First-principles data

At the PET-MAD (a learned potential) level, a Σ13(510) molybdenum grain boundary shows a GB expansion e_GB of 0.165 Å.